Formula  Space group  Case  Method  Result
CaGeO3  R-3  -  GGA-PBEsol  lowest optical phonon at the zone centre (negative if imaginary) 185.7 cm⁻¹; mean electronic relative permittivity 3.856; long-wavelength refractive index (mean over directions) 1.964; birefringence (extraordinary less ordinary index) -0.078
BrIPb  P21/m  +2% (100) biaxial strain, out-of-plane dimension fixed  r2SCAN+rVV10  lowest optical phonon at the zone centre (negative if imaginary) 14.85 cm⁻¹
In2GeTe  I-42d  -1.6% biaxial strain in the (001) plane  SG4  lowest optical phonon at the zone centre (negative if imaginary) 32.30 cm⁻¹
Al2CuSc  P4/mmm  -  HISS  lowest optical phonon at the zone centre (negative if imaginary) 118.1 cm⁻¹
Rb2BaMgSb2  P-4m2  -  PET-OMAD-S (machine-learned potential)  lowest optical phonon at the zone centre (negative if imaginary) 36.13 cm⁻¹
SnGeO4  P-421m  -  r²SCAN  lowest optical phonon at the zone centre (negative if imaginary) 134.8 cm⁻¹; mean lattice thermal conductivity at 300 K 23.66 W/(m K); lattice thermal conductivity across the c axis at 300 K 20.69 W/(m K); lattice thermal conductivity along the c axis at 300 K 29.59 W/(m K); mean lattice thermal conductivity at 300 K with a single isotope of each element 24.59 W/(m K)
hexagonal molybdenum phosphide  -  -1% biaxial strain parallel to (11-20)  r²SCAN  lowest optical phonon at the zone centre (negative if imaginary) 408.7 cm⁻¹; electron-phonon coupling constant λ 0.276; electrons' mean free path at 300 K 10.91 nm
Rh2O3(II)-type indium oxide  -  -3% biaxial strain parallel to (010)  PBE0-1/3  lowest optical phonon at the zone centre (negative if imaginary) 103.9 cm⁻¹
WO3  P-421m  +1.5% biaxial strain in the (001) plane, other dimensions held  MACE-MPA-0 (machine-learned potential)  lowest optical phonon at the zone centre (negative if imaginary) 47.02 cm⁻¹
InRh2Ti  Fm-3m  -  HSE  lowest optical phonon at the zone centre (negative if imaginary) 145.3 cm⁻¹
PbSSeSn  P2/m  -1.5% uniaxial strain parallel to [100]  PET-OMat-S (machine-learned potential)  lowest optical phonon at the zone centre (negative if imaginary) -64.60 cm⁻¹
CsKNaP  P-3m1  -  MACE-MPA-0 (machine-learned potential)  lowest optical phonon at the zone centre (negative if imaginary) 32.46 cm⁻¹
ilmenite-type zinc metastannate  R-3  -1.5% biaxial strain parallel to (0001)  r²SCAN  lowest optical phonon at the zone centre (negative if imaginary) 123.8 cm⁻¹; mean electronic relative permittivity 4.188; long-wavelength refractive index (mean over directions) 2.046; birefringence (extraordinary less ordinary index) -0.051
AgCa  Cmcm  -  r²SCAN  lowest optical phonon at the zone centre (negative if imaginary) 75.93 cm⁻¹; electron-phonon coupling constant λ 0.274; electrons' mean free path at 300 K 14.03 nm
AgAlZr2  P4/mmm  +1.5% uniaxial strain parallel to [110]  r²SCAN  lowest optical phonon at the zone centre (negative if imaginary) 108.4 cm⁻¹
AlCu2GaSe2Te2  C2  -  r²SCAN  lowest optical phonon at the zone centre (negative if imaginary) 60.27 cm⁻¹
Ba2BrCIN2  Cm  -  SOGGA  lowest optical phonon at the zone centre (negative if imaginary) 51.13 cm⁻¹; mean electronic relative permittivity 3.730; long-wavelength refractive index (mean over directions) 1.931
CrB-type yttrium monosilicide  -  +3% (100) biaxial strain, out-of-plane dimension fixed  GGA-PBEsol  lowest optical phonon at the zone centre (negative if imaginary) 142.3 cm⁻¹
trichromium silicide  Fm-3m  lattice fixed to that of Co3Si  MACE-MPA-0 (machine-learned potential)  lowest optical phonon at the zone centre (negative if imaginary) 179.6 cm⁻¹
NbNi  P4/mmm  -  AM05  lowest optical phonon at the zone centre (negative if imaginary) 189.0 cm⁻¹
BTeTi2  R-3m  lattice fixed to that of Hf2BTe  r²SCAN  lowest optical phonon at the zone centre (negative if imaginary) 87.83 cm⁻¹
AgCsMgTe2  Cmme  -  GGA-PBEsol  lowest optical phonon at the zone centre (negative if imaginary) -36.16 cm⁻¹; mean electronic relative permittivity 5.773; long-wavelength refractive index (mean over directions) 2.403
KS3Tl  Cmc21  +1.12% shear deformation between [001] and [010]  GGA-PBEsol  lowest optical phonon at the zone centre (negative if imaginary) 19.31 cm⁻¹
CaCu2GeTi  I-4m2  -  PET-OMat-S (machine-learned potential)  lowest optical phonon at the zone centre (negative if imaginary) 120.1 cm⁻¹
GaMgRu  Pmmm  -  GGA-PBEsol  lowest optical phonon at the zone centre (negative if imaginary) 143.5 cm⁻¹
tungsten digermanide  I4/mmm  +1.5% uniaxial strain parallel to [100]  PET-OMAD-S (machine-learned potential)  lowest optical phonon at the zone centre (negative if imaginary) 161.7 cm⁻¹
Co2Ge2ScZn  P-3m1  -  MACE-MPA-0 (machine-learned potential)  lowest optical phonon at the zone centre (negative if imaginary) 122.2 cm⁻¹
NiPb2Pt  P-3m1  -  GGA-PBEsol  lowest optical phonon at the zone centre (negative if imaginary) 98.62 cm⁻¹
Li2AgBiBr6  R3  -  r2SCAN+D3(BJ)  lowest optical phonon at the zone centre (negative if imaginary) 40.11 cm⁻¹; mean electronic relative permittivity 4.486; long-wavelength refractive index (mean over directions) 2.118; birefringence (extraordinary less ordinary index) -0.010
GaLuO3  Imma  -  MACE-MPA-0 (machine-learned potential)  lowest optical phonon at the zone centre (negative if imaginary) -101.9 cm⁻¹
CSi5Y8  I-4  -  r²SCAN  lowest optical phonon at the zone centre (negative if imaginary) 23.91 cm⁻¹
AuNaSnZn2  I4mm  -  HSE  lowest optical phonon at the zone centre (negative if imaginary) 68.55 cm⁻¹